Computed values

At the r²SCAN level, YAs on InP(001) shows an interfacial energy of -0.431 J m⁻². At the r²SCAN level, Sc3Si5 on Si(001) shows an interfacial energy of 0.934 J m⁻². At the r²SCAN level, a Rh contact to In2AsP(110) shows an interfacial energy of -0.547 J m⁻². At the r²SCAN level, a PtSi contact to GaSb(110) shows an interfacial energy of 0.441 J m⁻². At the r²SCAN level, a W contact to AlAs(001) shows an interfacial energy of 2.15 J m⁻². According to r²SCAN, LaSi2 on BP(110) has an interfacial energy of 0.977 J m⁻². According to r²SCAN, an Y3Si5 contact to Cd2SeTe(110) has an interfacial energy of -0.311 J m⁻². According to r²SCAN, a Rh2Ge contact to SiGe(110) has an interfacial energy of 0.105 J m⁻².